Simulation summary

Q: What does v2-sregTM give for hexagonal GeSi5 [P-6m2]?
A: The calculated max. energy gap near EF is 0.437 eV and the calculated gap between the highest occupied and lowest unoccupied levels is 0.437 eV.

When undoped ZnCu2GeS4 (wurtz-stannite, Pmn21) is measured, the band gap is 2.25 eV (direct).
Task: estimate the HSE12s result for a carbon substitutional on germanium in wurtzite-stannite ZnCu2GeS4 (site fraction 1/4).
Answer: calculated max. energy gap near EF 2.222 eV and calculated gap between the highest occupied and lowest unoccupied levels 2.222 eV

Task: estimate the HSE06 result for monoclinic NbTa3O10 [Cm].
Answer: calculated max. energy gap near EF 3.049 eV and calculated gap between the highest occupied and lowest unoccupied levels 3.049 eV

Q: What does HSE06 give for a zinc substitutional on mercury in tetragonal HgCu2O4 [I4_1/a] (site fraction 1/4)?
A: The calculated max. energy gap near EF is 1.745 eV and the calculated gap between the highest occupied and lowest unoccupied levels is 1.745 eV.

Q: What does GW (G0W0 from r2SCAN) give for orthorhombic Ga2In5P5As2 [Imm2]?
A: The calculated max. energy gap near EF is 1.086 eV and the calculated gap between the highest occupied and lowest unoccupied levels is 1.086 eV.

Q: What does DD-r2SCANH give for a phosphorus substitutional on sulfur in triclinic TaAgRb2S4 [P-1] (site fraction 1/16) (remark: doubtful)?
A: The calculated max. energy gap near EF is 2.544 eV.

Q: What does DSH give for Mg2SnSiN4 [I-42m]?
A: The calculated max. energy gap near EF is 3.369 eV and the calculated gap between the highest occupied and lowest unoccupied levels is 3.369 eV.

Task: estimate the r2SCAN+D3(BJ)+SOC result for Mg3Zn18S9P2Te10 [Cm] (far pair).
Answer: calculated max. energy gap near EF 1.432 eV and calculated gap between the highest occupied and lowest unoccupied levels 0.000 eV